DFT results

Compound & Case & Theory & Closest bonding distance of adsorbate O to surface Cu [Å] \\
\hline
VOCl$_3$ adsorbate on the clean (111) surface of copper & not dissociated, surface concentration 1.14E14 cm-2 & vdW-DF2 & 2.07 \\